Simulation summary

DFT-LDA run on ScSe2 in P-1 finished: volume = 22.5 Å³/atom
PET-OMAD-S (machine-learned potential) run on ordered PbS0.8Se0.2 in I4/mmm finished: formation energy = -0.54 eV/atom
GGA-PBEsol run on magnesite (MgCO3) in R-3c finished: hole mass (harmonic mean over directions) = 2.936 m_e
HSE06 hybrid DFT run on RbAgZrF6 in P312 finished: calculated smallest direct gap = 5.399 eV